Computed values

With r2SCAN, we obtain for MgLuCu3Ag (R3m) (on the lattice of MgScCu3Ag) a density of states within about 0.2 eV of the Fermi level of 0.465 states/eV per atom.

Calculations on tetragonal Ga4Pt3Y (P4/mmm) with r2SCAN yield a formation energy of -0.86 eV per atom.